Computed values

[HSE03] BaMgAg (I4/mmm, #139), neutral Mg-site vacancy, 30-atom supercell: mean density of states in a window of roughly ±0.4 eV centred on EF = 0.674 states/eV per atom
[r²SCAN] NiCuIn3 (P3m1, #156), Pb at the In position (next to 3 Cu, 6 In and 2 Ni), 1-in-18 replacement: mean density of states in a window of roughly ±0.4 eV centred on EF = 0.271 states/eV per atom
[r²SCAN] TaTi2C2Si (P-3m1, #164), neutral antisite Ti on the Si sublattice, 48-atom simulation cell, with respect to the elemental phases: formation energy E_f = 1.4 eV
[HSE] La2NiAl4Ge2 (I4/mmm, #139) (remark: doubtful: it includes the strain energy of another functional's geometry): formation enthalpy = -0.7 eV atom⁻¹